{"compound": "amorphous indium-zinc oxide (1:3 In:Zn)", "system": "In atom (bonded to 5 O; 3.14 Å from the defect) at an O vacancy (charge +2; the missing O was bonded to 1 In and 3 Zn; nearest metals Zn at 2.3 Å, Zn at 2.3 Å, Zn at 2.5 Å, In at 2.5 Å and Zn at 3.1 Å)", "method": "r2SCAN meta-GGA", "remark": "not checked against measurements; a learned potential made the glass; includes a lasting rearrangement of the glass; without the cell's charged background, about 0.2 eV higher per unit of positive charge; with the core hole its sign may differ", "initial-state In 1s binding-energy shift (relative to its element's mean in the defect-free film) [eV]": -0.21, "initial-state In 1s binding-energy shift (relative to the same atom without the defect) [eV]": -0.07}
{"compound": "amorphous 4:1:1 indium-gallium-zinc oxide", "system": "In atom (bonded to 6 O; 2.67 Å from the defect) at interstitial H (charge -1; as a hydroxyl; nearest metals In at 2.5 Å, In at 2.7 Å, In at 2.8 Å, In at 3.2 Å and In at 3.3 Å)", "method": "r2SCAN meta-GGA", "remark": "not checked against measurements; a learned potential made the glass; metals trap two of the electrons, and in HSE06 such forms are almost never as stable as charge +1; includes a lasting rearrangement of the glass; without the cell's charged background, about 0.2 eV higher per unit of positive charge; with the core hole its sign may differ", "initial-state In 1s binding-energy shift (relative to its element's mean in the defect-free film) [eV]": -0.26, "initial-state In 1s binding-energy shift (relative to the same atom without the defect) [eV]": -0.12}
{"compound": "amorphous indium-gallium oxide (3:1 In:Ga)", "system": "In atom (neighbours O at 2.07, 2.09, 2.15, 2.20 and 2.21 Å; nearest metal In at 3.28 Å), melt-quench model no. 5, without defects", "method": "r2SCAN meta-GGA", "remark": "not checked against measurements; a learned potential made the glass", "initial-state In 1s binding-energy shift (relative to its element's mean in the defect-free film) [eV]": 0.30}
{"compound": "amorphous 3:2:1 indium-gallium-zinc oxide", "system": "In atom (with a share of the trapped electrons; neighbours O at 2.16, 2.16, 2.20 and 2.29 Å; nearest metal Ga at 2.91 Å; 1.46 Å from the defect) at an O vacancy (charge 0; the missing O was bonded to 2 In and 1 Ga; nearest metals In at 1.5 Å, In at 1.8 Å, Ga at 2.2 Å, In at 3.6 Å and Ga at 3.7 Å)", "method": "r2SCAN meta-GGA", "remark": "not checked against measurements; a learned potential made the glass; the structure isn't a minimum in HSE06; with the core hole its sign may differ", "initial-state In 1s binding-energy shift (relative to its element's mean in the defect-free film) [eV]": 0.31, "initial-state In 1s binding-energy shift (relative to the same atom without the defect) [eV]": 0.80}
{"compound": "amorphous indium-zinc oxide (1:2 In:Zn)", "system": "In atom (bonded to 5 O; 3.52 Å from the defect) at interstitial H (charge -1; as a hydroxyl; nearest metals Zn at 2.5 Å, Zn at 2.6 Å, Zn at 2.7 Å, Zn at 2.8 Å and Zn at 2.9 Å)", "method": "r2SCAN meta-GGA", "remark": "not checked against measurements; a learned potential made the glass; it may ionize in a larger cell; metals trap two of the electrons, and in HSE06 such forms are almost never as stable as charge +1; includes a lasting rearrangement of the glass; without the cell's charged background, about 0.2 eV higher per unit of positive charge; with the core hole its sign may differ", "initial-state In 1s binding-energy shift (relative to its element's mean in the defect-free film) [eV]": 0.32, "initial-state In 1s binding-energy shift (relative to the same atom without the defect) [eV]": -0.03}
{"compound": "amorphous In-Ga-Zn oxide (In:Ga:Zn = 5:1:6)", "system": "In atom (with a share of the trapped electrons; neighbours O at 2.15, 2.17, 2.24 and 2.49 Å; nearest metal Zn at 2.72 Å; 3.1 Å from the defect) at interstitial H (charge -1; as a hydroxyl; nearest metals Zn at 2.4 Å, Zn at 2.4 Å, In at 2.6 Å, In at 2.7 Å and Ga at 3.1 Å)", "method": "r2SCAN meta-GGA", "remark": "not checked against measurements; a learned potential made the glass; it may ionize in a larger cell; metals trap two of the electrons, and in HSE06 such forms are almost never as stable as charge +1; without the cell's charged background, about 0.2 eV higher per unit of positive charge; with the core hole its sign may differ", "initial-state In 1s binding-energy shift (relative to its element's mean in the defect-free film) [eV]": 0.05, "initial-state In 1s binding-energy shift (relative to the same atom without the defect) [eV]": -0.49}
{"compound": "amorphous In-Ga oxide (In:Ga = 1:2)", "system": "In atom (bonded to 6 O; 2.79 Å from the defect) at interstitial H (charge +1; as a hydroxyl; nearest metals Ga at 2.3 Å, Ga at 2.5 Å, Ga at 2.6 Å, In at 2.8 Å and In at 2.9 Å)", "method": "r2SCAN meta-GGA", "remark": "not checked against measurements; a learned potential made the glass; without the cell's charged background, about 0.2 eV higher per unit of positive charge; with the core hole its sign may differ", "initial-state In 1s binding-energy shift (relative to its element's mean in the defect-free film) [eV]": 0.69, "initial-state In 1s binding-energy shift (relative to the same atom without the defect) [eV]": 0.12}
{"compound": "amorphous In-Ga-Zn oxide (In:Ga:Zn = 5:1:3)", "system": "In atom (bonded to 5 O; 3.62 Å from the defect) at an O vacancy holding one H (charge +1; as H on metal; the missing O was bonded to 2 In and 2 Zn; nearest metals Zn at 1.9 Å, Zn at 2.0 Å, In at 2.2 Å, In at 2.4 Å and Ga at 3.3 Å)", "method": "r2SCAN meta-GGA", "remark": "not checked against measurements; a learned potential made the glass; without the cell's charged background, about 0.2 eV higher per unit of positive charge; with the core hole its sign may differ", "initial-state In 1s binding-energy shift (relative to its element's mean in the defect-free film) [eV]": -0.20, "initial-state In 1s binding-energy shift (relative to the same atom without the defect) [eV]": -0.01}
{"compound": "amorphous 2:1:3 indium-gallium-zinc oxide", "system": "In atom (bonded to 6 O; 3.86 Å from the defect) at interstitial H (charge -1; as a hydroxyl; nearest metals In at 2.5 Å, In at 2.5 Å, Zn at 2.9 Å, In at 2.9 Å and Zn at 3.0 Å)", "method": "r2SCAN meta-GGA", "remark": "not checked against measurements; a learned potential made the glass; metals trap two of the electrons, and in HSE06 such forms are almost never as stable as charge +1; includes a lasting rearrangement of the glass; without the cell's charged background, about 0.2 eV higher per unit of positive charge; with the core hole its sign may differ", "initial-state In 1s binding-energy shift (relative to its element's mean in the defect-free film) [eV]": 0.15, "initial-state In 1s binding-energy shift (relative to the same atom without the defect) [eV]": 0.18}
{"compound": "amorphous form of In2O3", "system": "In atom (bonded to 6 O; 2.05 Å from the defect) at an O vacancy (charge +2; the missing O was bonded to 3 In; nearest metals In at 2.1 Å, In at 2.2 Å, In at 2.4 Å, In at 2.8 Å and In at 3.3 Å)", "method": "r2SCAN meta-GGA", "remark": "not checked against measurements; a learned potential made the glass; without the cell's charged background, about 0.2 eV higher per unit of positive charge; with the core hole its sign may differ", "initial-state In 1s binding-energy shift (relative to its element's mean in the defect-free film) [eV]": -0.04, "initial-state In 1s binding-energy shift (relative to the same atom without the defect) [eV]": 0.44}
{"compound": "amorphous In-Ga oxide (In:Ga = 2:1)", "system": "In atom (bonded to 6 O; 3.02 Å from the defect) at an O vacancy holding one H (charge -1; as H on metal; the missing O was bonded to 2 In and 1 Ga; nearest metals Ga at 1.5 Å, In at 2.0 Å, In at 2.6 Å, In at 3.2 Å and Ga at 3.2 Å)", "method": "r2SCAN meta-GGA", "remark": "not checked against measurements; a learned potential made the glass; it may ionize in a larger cell; metals trap two of the electrons, and in HSE06 such forms are almost never as stable as charge +1; without the cell's charged background, about 0.2 eV higher per unit of positive charge; with the core hole its sign may differ", "initial-state In 1s binding-energy shift (relative to its element's mean in the defect-free film) [eV]": -0.07, "initial-state In 1s binding-energy shift (relative to the same atom without the defect) [eV]": 0.09}
{"compound": "amorphous 10:1:1 indium-gallium-zinc oxide", "system": "In atom (bonded to 6 O; 2.89 Å from the defect) at interstitial H (charge -1; as a hydroxyl; nearest metals In at 2.6 Å, In at 2.6 Å, In at 2.8 Å, In at 2.9 Å and Zn at 2.9 Å)", "method": "r2SCAN meta-GGA", "remark": "not checked against measurements; a learned potential made the glass; metals trap two of the electrons, and in HSE06 such forms are almost never as stable as charge +1; includes a lasting rearrangement of the glass; without the cell's charged background, about 0.2 eV higher per unit of positive charge; with the core hole its sign may differ", "initial-state In 1s binding-energy shift (relative to its element's mean in the defect-free film) [eV]": -0.35, "initial-state In 1s binding-energy shift (relative to the same atom without the defect) [eV]": -0.10}